Calculated properties

Sn4Ag3Ni5Zr4 (#215) by vdW-DF2 → formation energy from the elements -0.16 eV/atom
AlSn5Co6 (#65) by MACE-MPA-0 (machine-learned potential) → lowest zone-center optical phonon frequency (negative if imaginary) 60.67 cm⁻¹
ordered GeS0.25Se0.25Te0.5 (#160), R3m order with 10% unlike pairs by PET-MAD-S 1.6 (machine-learned potential) → formation energy from the elements -0.08 eV/atom
AgCuNi12Zn2 (#65), -0.75% biaxial strain in the (001) plane by DFT-PBEsol → density of states N(E) averaged over approximately E_F ± 0.4 eV 1.332 states/eV per atom, DOS spin polarization near E_F -42.32 %, maximum site-projected spin moment 0.472 Bohr magnetons, strain energy 1.255 meV atom⁻¹, mean biaxial stress (tension positive) -2.494 GPa
ordered Hf0.5Ti0.5N (#59) by DFT-PBEsol → volume 10.4 Å3/atom
ZrCrAs (Pnma), on the lattice of ZrCrP by DFT-PBEsol → calculated bandgap 0.00 eV
POF (P21) by HSE06+D3(BJ) → calculated bandgap 5.28 eV
Al2CuMo (#123), -1.2% biaxial strain in the (100) plane by DFT-r2SCAN → volume 13.8 Å3/atom